Computed values

Sb2POF13 (space group P21/c) by r2SCAN+rVV10 -> shear modulus 6 GPa, Young's modulus 16 GPa
MgTa2N3 (space group P63/mcm), dilute As solute by r²SCAN -> heat of solution of As on N's site 3.63 eV, heat of solution of As on N's site at saturation 4.80 eV, change of volume by one atom of As on N's site 14.8 Å³
monoclinic ZnInGaO4 (space group P2/m, #10) by HSE06 -> formation energy -1.74 eV/atom
tetragonal SrMg8Al4 (space group I4/mmm, #139), (211)-oriented surface by r²SCAN -> surface energy 0.83 J/m2
orthorhombic Sm3SbO7 (space group Cmcm, #63), (001)-oriented surface by r²SCAN -> surface energy 1.32 J/m2
cubic Au (space group Fm-3m, #225), (111)-oriented surface by r²SCAN -> adsorption energy of H by r2SCAN 0.14 eV, adsorption energy of Cl by r2SCAN -0.18 eV, adsorption energy of H less that of Cl by r2SCAN 0.32 eV
rhombohedral LuBiO2 (space group R-3m, #166), Al interstitial by r²SCAN -> binding energy of one added Al atom -0.84 eV, voltage for one added Al atom -0.28 V, volume that one added Al atom takes up 22.1 Å³, change of the cell's net moment with one Al atom added 0.00 μB
Cs2SiS3 (space group C2/m) by G0W0 with spin-orbit coupling -> calculated band gap 5.27 eV
tetragonal Ag2MgSiTe4 (space group I-42m, #121) by r2SCAN+rVV10 (remark: with most of the surface rearranged) -> elongation of the equilibrium shape 1, flatness of the equilibrium shape 1.24, mean surface energy of the equilibrium shape 0.40 J/m², formation energy of a 5 nm particle -0.193 eV per atom, sphericity of the equilibrium shape 0.913
orthorhombic Cu2HgSiSe4 (space group Pmn21, #31), (230)-oriented surface by r²SCAN -> surface energy 0.27 J/m2
monoclinic PdGeS3 (space group C2/m, #12), Cr on the Ge site by the study of a defect (r2SCAN+rVV10, against HSE06's band edges) -> defect's formation energy in mid-gap, under the growth that favours it 1.40 eV
tetragonal ScTiN2 (space group I41/amd, #141), neutral N monovacancy, N-rich by r²SCAN -> formation energy 3.67 eV
orthorhombic CuSbS (space group Pnma, #62) by HSE06 -> calculated least direct gap 0.65 eV, calculated band gap with spin-orbit coupling 0.53 eV
tetragonal Ca2BeSi2O7 (space group P-421m, #113) by r²SCAN -> calculated band gap 5.80 eV
tetragonal Y3Ge2 (space group P4/mbm, #127), (111)-oriented surface by r²SCAN -> work function 3.77 eV
trigonal SrTiTeO6 (space group P312, #149) by HSE06 -> calculated band gap 4.30 eV